## clean α-quartz SiO2(0001) with siloxane-bridge termination, etch step (*O)SiF3 + HF(g) → *OH + SiF4(g) (HF breaking the last Si-O back bond; once the site has reacted with 3 HF), supercell cross-section 1.44 nm²
transition-state theory on RPBE//r2SCAN+rVV10 results
remark: r2SCAN+rVV10 missed its lab check on barriers
log10 of the reaction rate per free site in s⁻¹ from the gas phase at 1 Torr and 25 °C: -15.5
log10 of the reaction rate per free site in s⁻¹ from the gas phase at 1 Torr and 250 °C: -8.0
log10 of the reaction rate per free site in s⁻¹ from the gas phase at 1 Torr and 600 °C: -3.9

## (2×1) Ge(100) with one hydrogen atom chemisorbed on each atom of the surface dimers, etch step (*Ge)2(*GeH)Ge• + COF2(g) → (*Ge)2(*GeH)GeF + COF(g) (the dangling bond taking F from COF2), supercell cross-section 1.28 nm²
transition-state theory on HSE06-D3(BJ)//r2SCAN+rVV10 with a ωB97M-V cluster correction results
remark: r2SCAN+rVV10 missed its lab check on barriers; semilocal DFT tends to lower or remove radicals' barriers
log10 of the reaction rate per free site in s⁻¹ from the gas phase at 1 Torr and 25 °C: -21.5
log10 of the reaction rate per free site in s⁻¹ from the gas phase at 1 Torr and 250 °C: -11.1
log10 of the reaction rate per free site in s⁻¹ from the gas phase at 1 Torr and 600 °C: -5.3
log10 of the elementary-step rate constant in s⁻¹ from the adsorbed state at T = 25 °C: -14.3
log10 of the elementary-step rate constant in s⁻¹ from the adsorbed state at T = 250 °C: -2.7